Computed values

Calculations on substitutional Sn on the As site in AlBNAs [Cm, monoclinic] (25% Sn-doped, at a (101̄0) biaxial strain of -1.5% (ordered structure's axes)) with PBEsol yield a lattice parameter a of 5.759 Å, a unit-cell parameter b of 3.200 Å, a length of lattice vector c of 5.702 Å, a mean distance between the dopant and its 3 nearest neighbours of 2.182 Å and a change in cell volume per atom of 1.709 %.

Calculations on SnGe₂Si₃N₈ [Pm, monoclinic] with PBE0 yield a calculated maximum gap around the Fermi energy of 4.534 eV and a calculated HOMO-LUMO gap of 4.534 eV.

In the lab, SnO (P4/nmm) shows an electron affinity of 3.8 eV (printed film about 4 nm thick, UPS). With rev-vdW-DF2, we obtain for a nanosheet of α-SnO (1L nanosheet) a CBM depth below vacuum of 2.57 eV.

When the (111) surface of Au (Fm-3m) is measured, the work function is 5.31 eV (fcc, (111) face). Calculations on the (111) surface of Au [Fm-3m] (9.4 Å film) with PBEsol yield a work function φ of 5.28 eV.

With PBE, we obtain for a neutral Ge interstitial in Ge7Si3 [Cm] (30-atom cell, Si-rich) (remark: doubtful: it includes the strain energy of another functional's geometry) a defect formation enthalpy ΔHf of 3.49 eV.

Calculations on MgCoF₄ [Cmmm, orthorhombic] with CHGNet 0.3.0 (machine-learned potential) (remark: without LO-TO splitting) yield a highest Γ-point phonon frequency of 411 cm⁻¹.

Calculations on TaMoSe₄ [Cm, monoclinic] with MS2 yield a DOS(EF) of 0.509 states/eV per atom.

With PET-OMAD-S+D3(BJ) (machine-learned potential), we obtain for W₂S₃Te [Pmn2₁, orthorhombic] a cell volume per atom of 18.3 Å³ per atom.

Calculations on the (010) surface of orthorhombic ZnSb [Pbca] (3.9 Å film) with HSE06@PBE yield a CBM depth below vacuum of 3.48 eV.

Calculations on a neutral Si-on-Ge antisite (site 4 of 4) in Ge4Si [C2/m] (30-atom cell) with PBE yield a mean radial shift ⟨Δr⟩ of the defect's first neighbours (negative if inward) of -0.044 Å and a largest displacement magnitude among host-lattice atoms of 0.047 Å.

With PET-OMat-S (machine-learned potential), we obtain for Ba₂Mg₃HfZrCo₂ [Pm, monoclinic] a compression modulus of 38 GPa.

Calculations on a (101) slab of CuAl2-type Ta₂Ni [I4/mcm, tetragonal] (5.8-Å-thick slab) with r²SCAN (remark: doubtful: it includes the strain energy of another functional's geometry) yield a specific surface energy of 2.95 J m-2.

With PBEsol, we obtain for the (11-20) surface of CoAg [P-6m2] (8.0 Å film) a density of states N(E) averaged over approximately EF ± 0.2 eV of 1.062 states/eV per atom, a spin polarisation of the electronic states near the Fermi level of -66.84 % and a max. atomic spin moment ms of 1.773 μ_B.

Calculations on In₂GaAlSb₄ [Cm, monoclinic] with PET-OMAD-S+D3(BJ) (machine-learned potential) yield a formation energy of -0.01 eV per atom.

Calculations on substitutional In on the Ge site in a sheet of GeS₂ (doped with 12.5% indium) with LDA yield a work function φ of 5.63 eV.

Calculations on Ga₂AlP₂Sb [P3m1, trigonal] with PBEsol yield a lattice parameter a of 4.015 Å and a length of lattice vector c of 9.835 Å.